* clean Si(100)-p(2×2) with buckled dimers, F atom (in BF2; bonded to B; one of 2 alike) of reacted BF3 (split into BF2 (on Si) and F (on Si)), at a coverage of 0.85/nm²: r2SCAN+rVV10 (remark: other products may be lower) F–B bond length 1.32 angstrom, z − z(top heavy atom of the adsorbate-free surface) 2.6 angstrom